First-principles data

PBEsol predicts that TiRuNiAl (F-43m) has a density of states N(E) averaged over approximately EF ± 0.2 eV of 0.736 states/eV per atom and a mean Fermi speed of 3.295 10⁵ m/s.
WC gives PdGe2 (Pnnm) a density of states N(E) averaged over approximately EF ± 0.2 eV of 0.351 states/eV per atom.
WC predicts that Ca2Cu2Sn (Cmmm) has a density of states N(E) averaged over approximately EF ± 0.2 eV of 0.485 states/eV per atom.
WC gives V4GePN2 (P-6m2) a density of states N(E) averaged over approximately EF ± 0.2 eV of 0.688 states/eV per atom.
HSE06 gives Sc2ZrGaC (P4/mmm) a density of states N(E) averaged over approximately EF ± 0.2 eV of 0.304 states/eV per atom, a GH of 100.9 GPa, a Hill Young's modulus EH of 237.4 GPa, an elastic modulus C11 of 268.9 GPa, an elastic modulus C12 of 40.19 GPa and an elastic modulus C13 of 42.36 GPa.
r2SCAN predicts that ordered Hf0.5Ti0.5Nb4 (Cmmm) (+4.5% (010) biaxial strain) has a density of states N(E) averaged over approximately EF ± 0.2 eV of 1.368 states/eV per atom.
OFR2 gives In5Ni (P4/mmm) a density of states N(E) averaged over approximately EF ± 0.2 eV of 0.543 states/eV per atom.
r2SCAN gives ordered Ta1.5Nb0.5Rh2In (Amm2) (+0.8% (010) biaxial strain) a density of states N(E) averaged over approximately EF ± 0.2 eV of 0.690 states/eV per atom, a strain energy per atom of 1.693 meV atom⁻¹ and a mean in-plane stress σ∥ (positive = tensile) of 2.053 GPa.
r²SCAN+D3(BJ) gives Ti3Sb (Pm-3n) a density of states N(E) averaged over approximately EF ± 0.2 eV of 1.555 states/eV per atom.
PBEsol predicts that NbPdGe (I4mm) has a density of states N(E) averaged over approximately EF ± 0.2 eV of 0.738 states/eV per atom, a mean Fermi speed of 3.225 10⁵ m/s, a GH of 45.13 GPa, a Hill Young's modulus EH of 125.2 GPa, an elastic modulus C11 of 235.7 GPa and an elastic modulus C12 of 164.0 GPa.
HSE06 predicts that AgAuSn (R-3m) has a density of states N(E) averaged over approximately EF ± 0.2 eV of 0.269 states/eV per atom.
r2SCAN gives MgNbRuNi (F-43m) a density of states N(E) averaged over approximately EF ± 0.2 eV of 0.817 states/eV per atom, a mean Fermi speed of 3.349 10⁵ m/s, a ħω_p (directional average) of 4.408 eV and a bulk resistivity × MFP, directional mean of 8.959 10⁻¹⁶ Ω m².
HSE06 gives TaTiMoP3 (R3) a density of states N(E) averaged over approximately EF ± 0.2 eV of 0.109 states/eV per atom.
MS-PBEl predicts that Ti2TaVC2 (Cm) has a density of states N(E) averaged over approximately EF ± 0.2 eV of 0.729 states/eV per atom.
LDA gives CaGeN (P4/nmm) (uniaxial strain ε = +1% along [001]) a density of states N(E) averaged over approximately EF ± 0.2 eV of 0.177 states/eV per atom.
PBEsol predicts that NiAuBi3 (P2_1/m) has a density of states N(E) averaged over approximately EF ± 0.2 eV of 0.452 states/eV per atom, a GH of 18.32 GPa, a Hill Young's modulus EH of 49.97 GPa, a Poisson's ratio (Hill) of 0.364, an aggregate compressional wave velocity VP of 2.651 km/s and an aggregate shear-wave velocity VS of 1.225 km/s.
PBEsol predicts that Pt3Rh (Pm-3m) (at 2 GPa) has a density of states N(E) averaged over approximately EF ± 0.2 eV of 1.776 states/eV per atom.
AM05 gives Ta2WB6 (R-3m) a density of states N(E) averaged over approximately EF ± 0.2 eV of 0.397 states/eV per atom.
HSE06 gives ScMo2B4 (Immm) a density of states N(E) averaged over approximately EF ± 0.2 eV of 0.185 states/eV per atom.
r2SCAN predicts that Rh (Im-3m) has a density of states N(E) averaged over approximately EF ± 0.2 eV of 1.501 states/eV per atom, a mean Fermi speed of 4.350 10⁵ m/s, a spin polarization near EF of -35.92 %, a largest on-site spin moment of 0.780 Bohr magnetons and an energy relative to fcc of 328.6 meV atom⁻¹.
r2SCAN gives Ba2SrCaCu (P4/mmm) a density of states N(E) averaged over approximately EF ± 0.2 eV of 0.914 states/eV per atom, a ħω_p (directional average) of 2.369 eV, an ωp (basal plane) of 2.387 eV, a ħω_p,c of 2.334 eV, a bulk resistivity × MFP, directional mean of 33.87 10⁻¹⁶ Ω m² and a (ρλ)_ab of 35.17 10⁻¹⁶ Ω m².
PBEsol gives BaPdCdGa (R3m) a density of states N(E) averaged over approximately EF ± 0.2 eV of 0.605 states/eV per atom and a mean Fermi speed of 4.791 10⁵ m/s.
r2SCAN predicts that HfZr2Cu (P4/mmm) has a density of states N(E) averaged over approximately EF ± 0.2 eV of 0.758 states/eV per atom, a mean Fermi speed of 2.859 10⁵ m/s, a ħω_p (directional average) of 3.284 eV, an ωp (basal plane) of 3.499 eV and a (ρλ)_ab of 16.34 10⁻¹⁶ Ω m².
rSCAN gives Sc2SbTe (P-6m2) (constrained to the Sc2SbSe lattice) a density of states N(E) averaged over approximately EF ± 0.2 eV of 0.452 states/eV per atom and a mean Fermi speed of 4.761 10⁵ m/s.